DFT results

DFT (PBEsol) predicts that Ag at the Σ5 (001) twist grain boundary in fcc Cu (1.56 solute atoms per nm²) (remark: the same calculation in r2SCAN missed its lab check) has a segregation energy from its most stable site in bulk Cu (negative if bound) (most stable site) of -0.51 eV. hybrid DFT (HSE06) predicts that Al-substituted polar orthorhombic HfO2 with Al on 6.25% of cation sites and 1.56% of the O sites vacant to compensate it (fully relaxed, single Hf30Al2O63 SQS) (remark: not checked against measurements) has a Hill bulk modulus of 197 GPa and a Hill shear modulus of 95 GPa.